First-principles data

When hydrogen interstitial defect in a-In-Sn-O, In/Sn = 9/1 is calculated with HSE06 (remark: a learned potential made the glass; not checked against measurements; in r2SCAN it would probably ionise first at some sites; a larger cell would probably lower r2SCAN's barrier at some sites), the σ of the lowest single-hop Em over sites (H transfer from metal to metal, charge -1) is 0.26 eV.

When interstitial H in amorphous Ga-Sn oxide (Ga:Sn = 1:1) is calculated with DD-PBE0 (remark: a learned potential made the glass; not checked against measurements; only 5 of 12 sites gave a value), the σ(Em,min) over sites, metal-bound H → OH, q = -1 is 0.25 eV.

When F_i in a-In-Ga-Zn-O (In:Ga:Zn = 3:2:1) is calculated with HSE06 (remark: a learned potential made the glass; not checked against measurements; a lower hop is often missed; one hop doesn't show how mobile it is), the standard deviation over sites of the lowest single-hop barrier for F migration, charge -1 is 0.33 eV.

When O vacancy in amorphous In–Ga–Sn–O with a cation ratio In:Ga:Sn of 1:1:1 is calculated with DD-PBE0 (remark: a learned potential made the glass; not checked against measurements; only 6 of 12 sites gave a value; in r2SCAN it would probably ionise first at most sites; a larger cell would probably lower r2SCAN's barrier at most sites), the standard deviation over sites of the lowest single-hop vacancy migration barrier, charge 0 is 0.43 eV.

We ran r2SCAN on O_i in a-In-Ga-Zn-O (In:Ga:Zn = 3:1:1) (remark: a learned potential made the glass; not checked against measurements; it may sooner change its charge at most sites; a lower hop is often missed) and found that its standard deviation over sites of the lowest single-hop barrier (charge -2, the spare oxide ion moves on) is 0.34 eV and its standard deviation over sites of the lowest single-hop barrier (charge 0, the O-O bond passes to another pair of O) is 0.21 eV.